formula, space group, case, functional, ΔEf [eV/atom], experimental value
Ti2NbO6, "P42/mnm, tetragonal", -, PBE0, -3.03, -
1T-VSe2, -, -, r2SCAN, -0.84, -
CdGaBO4, "I-4, tetragonal", -, HSE06, -1.96, -
Y8TcSi7O28, "P1, triclinic", -, r2SCAN, -3.35, -
Ag2ZnSnSe2S2, C2, -, r2SCAN+rVV10, -0.43, -
Mg5SeS4, R-3m, -, r2SCAN+rVV10, -1.65, -
Ca2DyPd3, "Cmmm, orthorhombic", -, r2SCAN, -0.78, -
C40 TiSi2, -, spin-unpolarized, r2SCAN, -0.51, TiSi2 (Fddd): formation enthalpy -42.9 kcal/mol (298 K)
Zn2Ni(BC4N4)3(CN)4, P3m1, -, r2SCAN+rVV10, 0.34, -
BiRuO5, "P1, triclinic", -, r2SCAN+rVV10, -0.92, -
Ca3MoN4, Pmn21, -, HSE06, -1.01, -
Hf6FePb2, P-62m, -, r2SCAN, -0.15, -
δ-Lu6UO12, -, -, r2SCAN+rVV10, -3.85, -
BaCuSn3, Cmmm, -, r2SCAN, -0.39, -
Ni4GaGe3, Cm, -, r2SCAN, -0.27, -
V2B2O5, "P-1, triclinic", -, r2SCAN+U, -2.45, -